r²SCAN+U gives CoBeO₂ in Pna2₁, #33 a volume of 9 Å^3/atom.

r2SCAN predicts that InNaF₄ in I4₁/amd, #141 has a volume of 12 Å^3/atom.

r²SCAN+rVV10 predicts that Mg2HgAs2 in P3m1 has a magnetic moment per atom of 0.0 μ_B/atom.

r2SCAN gives VTh₂S₅ in C2/c, #15 an incompressibility of 91 GPa.

r2SCAN gives Ba2ZrSnO6 in Fm-3m a volume of 14 Å^3/atom.

r²SCANh predicts that MgK₂H₄ in I4/mmm, #139 has a ΔEf of -0.4 eV/atom.

r²SCAN+rVV10 gives CrCs₂I₄ in Cmce, #64 a ΔEf of -1.3 eV/atom.

PBE predicts that RbFe2Te3 in Cmcm has a ρ_calc of 4.96 g/cm3, an energy above the lowest-energy combination of other phases of 14 meV per atom and an atomization energy per atom of 3.33 eV/atom.